BaO56P4W16 in C2/m by r2SCAN+U => optical absorption per unit volume of a small spherical particle in water between 400 and 700 nm 2.6 μm²/μm³, optical absorption per unit volume of a small spherical particle in water between 700 and 1350 nm 31 μm²/μm³
MoIr3Al2 in P4/mmm by DFT (r2SCAN) => optical absorption per unit volume of a small spherical particle in water between 400 and 700 nm 11 μm²/μm³, optical absorption per unit volume of a small spherical particle in water between 700 and 1350 nm 5.1 μm²/μm³
LaMg2NSn in P4/mmm by DFT (r2SCAN) => optical absorption per unit volume of a small spherical particle in water between 400 and 700 nm 13 μm²/μm³, optical absorption per unit volume of a small spherical particle in water between 700 and 1350 nm 4.4 μm²/μm³
AuBLaPt3 in P6/mmm by DFT (r2SCAN) => optical absorption per unit volume of a small spherical particle in water between 400 and 700 nm 17 μm²/μm³, optical absorption per unit volume of a small spherical particle in water between 700 and 1350 nm 5.4 μm²/μm³
In3Zr in Pm-3m by DFT (r2SCAN) => optical absorption per unit volume of a small spherical particle in water between 400 and 700 nm 15 μm²/μm³, optical absorption per unit volume of a small spherical particle in water between 700 and 1350 nm 5.6 μm²/μm³
Sc4Pt3 in R-3m by DFT (r2SCAN) => optical absorption per unit volume of a small spherical particle in water between 400 and 700 nm 24 μm²/μm³, optical absorption per unit volume of a small spherical particle in water between 700 and 1350 nm 5.1 μm²/μm³
Pd2RuY5 in Pbam by DFT (r2SCAN) => optical absorption per unit volume of a small spherical particle in water between 400 and 700 nm 17 μm²/μm³, optical absorption per unit volume of a small spherical particle in water between 700 and 1350 nm 6.1 μm²/μm³
Al2GePd8 in Immm by DFT (r2SCAN) => optical absorption per unit volume of a small spherical particle in water between 400 and 700 nm 19 μm²/μm³, optical absorption per unit volume of a small spherical particle in water between 700 and 1350 nm 4.5 μm²/μm³
Al2Cu2PdPtTi2 in P-4m2 by DFT (r2SCAN) => optical absorption per unit volume of a small spherical particle in water between 400 and 700 nm 15 μm²/μm³, optical absorption per unit volume of a small spherical particle in water between 700 and 1350 nm 4.5 μm²/μm³
Co3Fe5 in Pmmm by DFT (r2SCAN) => optical absorption per unit volume of a small spherical particle in water between 400 and 700 nm 13 μm²/μm³, optical absorption per unit volume of a small spherical particle in water between 700 and 1350 nm 5.7 μm²/μm³
P4Pd2Sr3Zn2 in P-3m1 by DFT (r2SCAN) => optical absorption per unit volume of a small spherical particle in water between 400 and 700 nm 13 μm²/μm³, optical absorption per unit volume of a small spherical particle in water between 700 and 1350 nm 10 μm²/μm³
LaSeSrTe in R3m by r2SCAN+rVV10 => optical absorption per unit volume of a small spherical particle in water between 400 and 700 nm 8.0 μm²/μm³, optical absorption per unit volume of a small spherical particle in water between 700 and 1350 nm 23 μm²/μm³
AgAl2Pd9 in P4/mmm by DFT (r2SCAN) => optical absorption per unit volume of a small spherical particle in water between 400 and 700 nm 18 μm²/μm³, optical absorption per unit volume of a small spherical particle in water between 700 and 1350 nm 4.5 μm²/μm³
SrRhPdGa2 in P4/nmm by DFT (r2SCAN) => optical absorption per unit volume of a small spherical particle in water between 400 and 700 nm 25 μm²/μm³, optical absorption per unit volume of a small spherical particle in water between 700 and 1350 nm 5.0 μm²/μm³
AuBa2Pd4Sb3 in P-4m2 by DFT (r2SCAN) => optical absorption per unit volume of a small spherical particle in water between 400 and 700 nm 25 μm²/μm³, optical absorption per unit volume of a small spherical particle in water between 700 and 1350 nm 9.3 μm²/μm³
Gd2Pd6Si in R-3m by DFT (r2SCAN) => optical absorption per unit volume of a small spherical particle in water between 400 and 700 nm 16 μm²/μm³, optical absorption per unit volume of a small spherical particle in water between 700 and 1350 nm 6.3 μm²/μm³
SnThZr2 in Cmcm by DFT (r2SCAN) => optical absorption per unit volume of a small spherical particle in water between 400 and 700 nm 14 μm²/μm³, optical absorption per unit volume of a small spherical particle in water between 700 and 1350 nm 4.6 μm²/μm³
AuMg11Sr in C2/m by DFT (r2SCAN) => optical absorption per unit volume of a small spherical particle in water between 400 and 700 nm 11 μm²/μm³, optical absorption per unit volume of a small spherical particle in water between 700 and 1350 nm 2.5 μm²/μm³
Sr2IrZn2 in C2/m by DFT (r2SCAN) => optical absorption per unit volume of a small spherical particle in water between 400 and 700 nm 21 μm²/μm³, optical absorption per unit volume of a small spherical particle in water between 700 and 1350 nm 7.5 μm²/μm³
LaAg3Ga2 in Cmmm by DFT (r2SCAN) => optical absorption per unit volume of a small spherical particle in water between 400 and 700 nm 20 μm²/μm³, optical absorption per unit volume of a small spherical particle in water between 700 and 1350 nm 5.8 μm²/μm³
AgIn2Mg9 in P4/mmm by DFT (r2SCAN) => optical absorption per unit volume of a small spherical particle in water between 400 and 700 nm 7.7 μm²/μm³, optical absorption per unit volume of a small spherical particle in water between 700 and 1350 nm 1.6 μm²/μm³
AlLa in Pbcm by DFT (r2SCAN) => optical absorption per unit volume of a small spherical particle in water between 400 and 700 nm 14 μm²/μm³, optical absorption per unit volume of a small spherical particle in water between 700 and 1350 nm 4.0 μm²/μm³
Mg5Pd2Zn in Pbam by DFT (r2SCAN) => optical absorption per unit volume of a small spherical particle in water between 400 and 700 nm 19 μm²/μm³, optical absorption per unit volume of a small spherical particle in water between 700 and 1350 nm 2.7 μm²/μm³
NbPdPt in Cmcm by DFT (r2SCAN) => optical absorption per unit volume of a small spherical particle in water between 400 and 700 nm 10 μm²/μm³, optical absorption per unit volume of a small spherical particle in water between 700 and 1350 nm 4.5 μm²/μm³
CuSb2Zn in P-3m1 by DFT (r2SCAN) => optical absorption per unit volume of a small spherical particle in water between 400 and 700 nm 15 μm²/μm³, optical absorption per unit volume of a small spherical particle in water between 700 and 1350 nm 2.2 μm²/μm³
Ge2Mn2Th in I4/mmm by DFT (r2SCAN) => optical absorption per unit volume of a small spherical particle in water between 400 and 700 nm 13 μm²/μm³, optical absorption per unit volume of a small spherical particle in water between 700 and 1350 nm 4.7 μm²/μm³
CuMg5Pt4 in P4/mmm by DFT (r2SCAN) => optical absorption per unit volume of a small spherical particle in water between 400 and 700 nm 19 μm²/μm³, optical absorption per unit volume of a small spherical particle in water between 700 and 1350 nm 3.8 μm²/μm³
ordered LaAg2In0.5Ga1.5 in P-4m2 by DFT (r2SCAN) => optical absorption per unit volume of a small spherical particle in water between 400 and 700 nm 23 μm²/μm³, optical absorption per unit volume of a small spherical particle in water between 700 and 1350 nm 6.1 μm²/μm³
PdPtScZr in F-43m by DFT (r2SCAN) => optical absorption per unit volume of a small spherical particle in water between 400 and 700 nm 28 μm²/μm³, optical absorption per unit volume of a small spherical particle in water between 700 and 1350 nm 6.1 μm²/μm³
InPt2Sc2 in Immm by DFT (r2SCAN) => optical absorption per unit volume of a small spherical particle in water between 400 and 700 nm 16 μm²/μm³, optical absorption per unit volume of a small spherical particle in water between 700 and 1350 nm 7.7 μm²/μm³
Y2Pt2Ga in C2/c by DFT (r2SCAN) => optical absorption per unit volume of a small spherical particle in water between 400 and 700 nm 23 μm²/μm³, optical absorption per unit volume of a small spherical particle in water between 700 and 1350 nm 5.0 μm²/μm³
AuNiSc2 in P4/mmm by DFT (r2SCAN) => optical absorption per unit volume of a small spherical particle in water between 400 and 700 nm 22 μm²/μm³, optical absorption per unit volume of a small spherical particle in water between 700 and 1350 nm 11 μm²/μm³